When Cl⁻ production by DEA to gas-phase TiCl2(NH2)2 with TiCl(NH2)2 as the neutral fragment is calculated with PBE0-D3(BJ)//ωB97X-D3(BJ) (remark: not checked against measurements), the thermochemical threshold at 0 K is 0.68 eV.

When the gas-phase dissociative electron attachment e⁻ + ZrCpF3 → ZrCpF2⁻ + F is calculated with ωB97M-V//ωB97X-D3(BJ) (remark: not checked against measurements), the thermochemical threshold at 0 K is 6.00 eV.

When the formation of the MoO2I⁺/Cl⁻ ion pair in electron collisions with free MoO2ClI molecules is calculated with ωB97M-V//ωB97X-D3(BJ) (remark: not checked against measurements), the thermochemical threshold at 0 K is 9.65 eV.

We ran PBE0-D3(BJ)//ωB97X-D3(BJ) on dissociative electron attachment to gas-phase BH2(AsH3) producing BH2⁻ and AsH3 (remark: not checked against measurements; a ground state's spin is unsure; the neutral has a lower form) and found that its thermochemical threshold at 0 K is 0.84 eV.

We ran ωB97M-V//ωB97X-D3(BJ) on the gas-phase DEA reaction e⁻ + PCl → P + Cl⁻ (remark: not checked against measurements) and found that its thermochemical threshold at 0 K is -0.15 eV.

When the gas-phase ion-pair formation e⁻ + CoCl2(py) → CoCl(py)⁺ + Cl⁻ + e⁻ (py: pyridine) is calculated with r2SCAN-D4//ωB97X-D3(BJ) (remark: not checked against measurements), the thermochemical threshold at 0 K is 7.15 eV.

We ran r2SCAN-D4//ωB97X-D3(BJ) on the gas-phase dissociative electron attachment e⁻ + MgMe(NH2) → Mg(NH2) + CH3⁻ (remark: not checked against measurements) and found that its thermochemical threshold at 0 K is 2.59 eV.

When the formation of the OsH⁺/H⁻ ion pair in electron collisions with free OsH2 molecules is calculated with B2GP-PLYP-D3(BJ)//ωB97X-D3(BJ) (remark: not checked against measurements), the thermochemical threshold at 0 K is 10.45 eV.

We ran CCSD(T)//ωB97X-D3(BJ) on the gas-phase dipolar dissociation e⁻ + IrI(CO)3 → IrI(CO)2⁻ + CO⁺ + e⁻ (remark: not checked against measurements) and found that its thermochemical threshold at 0 K is 13.27 eV.

When the gas-phase ion-pair formation e⁻ + Pd(allyl)(OH) → Pd(OH)⁻ + allyl⁺ + e⁻ is calculated with r2SCAN-D4//ωB97X-D3(BJ) (remark: not checked against measurements), the thermochemical threshold at 0 K is 9.83 eV.

When the gas-phase dissociative ionization e⁻ + Ru(CO)4(CNMe) → Ru(CO)3(CNMe) + CO⁺ + 2 e⁻ (CNMe: methyl isocyanide) is calculated with B2GP-PLYP-D3(BJ)//ωB97X-D3(BJ) (remark: not checked against measurements), the thermochemical threshold at 0 K is 15.44 eV.

When the gas-phase dissociative ionization e⁻ + InMe2(iPr) → InMe(iPr)⁺ + CH3 + 2 e⁻ is calculated with r2SCAN-D4//ωB97X-D3(BJ) (remark: not checked against measurements), the thermochemical threshold at 0 K is 8.11 eV.

When the gas-phase dissociative ionization e⁻ + Si(O)HBr → SiHBr⁺ + O + 2 e⁻ is calculated with r2SCAN-D4//ωB97X-D3(BJ) (remark: not checked against measurements), the thermochemical threshold at 0 K is 14.93 eV.

When the gas-phase dissociative ionization e⁻ + SiH2(OMe2) → SiH2 + Me2O⁺ + 2 e⁻ is calculated with CCSD(T)//ωB97X-D3(BJ) (remark: not checked against measurements), the thermochemical threshold at 0 K is 10.74 eV.

When gas-phase dissociative attachment (e + Fe(O2CH) → O2CH + Fe⁻) is calculated with r2SCAN-D4//ωB97X-D3(BJ) (remark: not checked against measurements; a ground state's spin is unsure), the thermochemical threshold at 0 K is 3.35 eV.

We ran r2SCAN-D4//ωB97X-D3(BJ) on the gas-phase dissociative ionization e⁻ + SnH2(NCMe) → SnH2⁺ (as loosely held pieces) + MeCN + 2 e⁻ (NCMe: acetonitrile) (remark: not checked against measurements) and found that its thermochemical threshold at 0 K is 8.50 eV.

We ran CCSD(T)//ωB97X-D3(BJ) on the gas-phase dissociative electron attachment e⁻ + SiF2(OH) → SiF2⁻ + OH (remark: not checked against measurements) and found that its thermochemical threshold at 0 K is 3.15 eV.

We ran r2SCAN-D4//ωB97X-D3(BJ) on the gas-phase ion-pair formation e⁻ + AsH2(OEt) → AsH(OEt)⁺ + H⁻ + e⁻ (remark: not checked against measurements) and found that its thermochemical threshold at 0 K is 10.06 eV.

When the gas-phase ion-pair formation e⁻ + MgCl(SMe) → MgCl⁺ + SMe⁻ + e⁻ is calculated with CCSD(T)//ωB97X-D3(BJ) (remark: not checked against measurements), the thermochemical threshold at 0 K is 9.10 eV.

When the gas-phase dissociative electron attachment e⁻ + ZrMeF2 → ZrMeF⁻ + F is calculated with ωB97M-V//ωB97X-D3(BJ) (remark: not checked against measurements), the thermochemical threshold at 0 K is 6.09 eV.

We ran ωB97M-V//ωB97X-D3(BJ) on the gas-phase dipolar dissociation e⁻ + W(CO)4(N2) → W(CO)3(N2)⁻ + CO⁺ + e⁻ (remark: not checked against measurements) and found that its thermochemical threshold at 0 K is 14.32 eV.

We ran ωB97M-V//ωB97X-D3(BJ) on the gas-phase dissociative ionization e⁻ + Al(MeCp)Me2 → AlMe2⁺ + MeCp + 2 e⁻ (remark: not checked against measurements) and found that its thermochemical threshold at 0 K is 9.47 eV.

When the gas-phase dissociative electron attachment e⁻ + HfCp2F → HfCp2 + F⁻ is calculated with ωB97M-V//ωB97X-D3(BJ) (remark: not checked against measurements; a ground state's spin is unsure), the thermochemical threshold at 0 K is 3.55 eV.

We ran PBE0-D3(BJ)//ωB97X-D3(BJ) on the gas-phase dissociative ionization e⁻ + GeMeI2 → GeMeI + I⁺ + 2 e⁻ (remark: not checked against measurements) and found that its thermochemical threshold at 0 K is 12.00 eV.

When the gas-phase dissociative electron attachment e⁻ + Nb(NMe2)2 → Nb(NMe2) + NMe2⁻ is calculated with r2SCAN-D4//ωB97X-D3(BJ) (remark: not checked against measurements), the thermochemical threshold at 0 K is 2.97 eV.

When the gas-phase dissociative ionization e⁻ + nPrNH2 → CH3CH2CH2NH⁺ (rearranged) + H + 2 e⁻ (parent molecule: propylamine) is calculated with CCSD(T)//ωB97X-D3(BJ), the thermochemical threshold at 0 K is 9.45 eV.

We ran ωB97M-V//ωB97X-D3(BJ) on the gas-phase dissociative electron attachment e⁻ + PH2(tBu) → PH(tBu)⁻ + H (remark: not checked against measurements) and found that its thermochemical threshold at 0 K is 2.38 eV.

When the gas-phase dissociative electron attachment e⁻ + Y(OMe)3 → Y(OMe)2⁻ + OCH3 is calculated with r2SCAN-D4//ωB97X-D3(BJ) (remark: not checked against measurements), the thermochemical threshold at 0 K is 3.87 eV.

We ran B2GP-PLYP-D3(BJ)//ωB97X-D3(BJ) on the gas-phase ion-pair formation e⁻ + ZnMe(SMe) → ZnMe⁺ + SMe⁻ + e⁻ (remark: not checked against measurements) and found that its thermochemical threshold at 0 K is 8.86 eV.

We ran ωB97M-V//ωB97X-D3(BJ) on F⁻ production by DEA to gas-phase HfF4(C2H4) with HfF3(C2H4) as the neutral fragment (remark: not checked against measurements) and found that its thermochemical threshold at 0 K is 2.79 eV.

We ran ωB97M-V//ωB97X-D3(BJ) on the gas-phase ion-pair formation e⁻ + AlMe2(OH) → AlMe(OH)⁺ + CH3⁻ + e⁻ (remark: not checked against measurements) and found that its thermochemical threshold at 0 K is 10.02 eV.

We ran PBE0-D3(BJ)//ωB97X-D3(BJ) on the reaction CF3OCF=CF2(g) + e⁻ → CF3OCCF2⁻(g) + F(g) (parent molecule: perfluoro(methyl vinyl ether)) (remark: not checked against measurements) and found that its thermochemical threshold at 0 K is 2.61 eV.